Calculated properties

mTASK gives C3H9In in P4_2/n (4.5 GPa) a calculated minimum direct energy gap of 5.545 eV.
HSE06 hybrid DFT gives FeCoPtNi5 in Pmm2 a magnetic moment per atom of 1.22 μB per atom.
rVV10 gives SnGe2S4Te2 in Cm a density of states within about 0.2 eV of the Fermi energy of 0.300 states/eV per atom.
HSE06+D3 gives α-tetrafluoromethane in C2/c (3 GPa) an average nearest-neighbor distance ⟨d_NN⟩ of 1.323 Å, a minimum first-shell distance around F of 1.322 Å and a d_max from F to its first coordination shell of 1.323 Å.
DFT (PBEsol) predicts that ScRh2Ga in Cmcm has a V/N of 15.2 Å3/atom.
DFT (PBEsol) predicts that Ge2Zn2S3Te in Cm (lattice parameters set to Ge2Sn2S3Te values) has a hole eff. mass (directional harmonic avg.) of 0.397 mₑ.
HSE06 hybrid DFT gives Cu7Pb in Fm-3m a calculated band gap E_g of 0.00 eV.
SOGGA gives AgCuAl2S4 in I-42m a calculated band gap E_g of 1.31 eV.
r2SCAN meta-GGA gives cadmium sulphide in R3m (6 GPa) a calculated band gap E_g of 1.79 eV. Measurements on CdS (phase not stated) at ambient pressure find a band gap of 2.3 eV (Pt-loaded photocatalyst).
PET-MAD-S 1.6 (machine-learned potential) gives YZnAl in Imm2 (remark: without LO-TO splitting) a highest Γ-point phonon frequency of 290 cm-1.
r2SCAN meta-GGA gives Zr3Ti3GaBi2 in P-62m a density of states within about 0.2 eV of the Fermi energy of 0.269 states/eV per atom.
MS2 predicts that YScInN3 in Imm2 (uniaxial strain ∥ [001]: +1.5%) (remark: doubtful) has a hole eff. mass (directional harmonic avg.) of 0.618 mₑ.